DFT results

[r2SCAN+rVV10] shorted metal-ferroelectric-metal structure of Pca2_1 Hf0.5Zr0.5O2(111) with Ru(0001) as top and bottom electrodes, 6 cation planes thick, ordered alloy, hcp Ru strained to fit the film, abrupt single-domain model, polarization counted from cubic fluorite, with Zr in place of all the outermost cations at its top interface, polarized toward the top interface, at the interface that the polarization points toward (remark: not checked against measurements): d(outermost film cations–first electrode plane) = 2.80 Å, Δz_buckling (first electrode layer) = 0.15 Å, QTAIM charge per unit area on the closer half of the electrode = -0.74 e/nm², mean QTAIM charge of the outermost O atoms in the film = -1.28 e, maximum O–cation rumpling at the film's termination (positive for O outward) = 0.80 Å
[r2SCAN] fluorite calcium fluoride, interstitial sulfur diffusion, path: the lowest for long-range travel, charge +2 (remark: a rival form or path lies close; not checked against measurements): lowest principal value of the elastic dipole difference, saddle point minus orientation-averaged ground state (positive = expansive) = -2.3 eV, ΔP2 (ΔP1 ≤ ΔP2 ≤ ΔP3), principal values of the saddle-point elastic dipole minus the orientation-averaged ground-state dipole, positive = expansive = 0.8 eV, max. principal value of the migration dipole tensor, transition state minus orientational average of the ground state (> 0 for expansion) = 8.8 eV
[HSE06] ordered PbZr0.5Ti0.5O3 in R3m, #160, lithium at the zirconium position: nearest-neighbor Li-O distance (charge state -3) = 1.98 Å, Li dopant offset from the lattice site at q = -3 = 0.06 Å
[rev-vdW-DF2] the reaction CH3CH(CH3)OH* → CH3C(CH3)OH* + H* on Mo(110) precovered with 1.7 PhEt per nm², 1.75 nm² cell, PhEt: ethylbenzene (remark: this method missed its lab check on clean surfaces' barriers; the search may have missed a lower arrangement of the layer): ETS − EIS, with the adsorbed reactant as initial state = 0.99 eV